DFT results

r2SCAN gives BaSr2CaCu [P4/mmm, tetragonal] a position of the highest-frequency peak in the copper NQR spectrum of 0.486 MHz. r2SCAN gives BaMgZn2Al2 [P-3m1, trigonal] a position of the highest-frequency peak in the aluminum NQR spectrum of 2.14 MHz.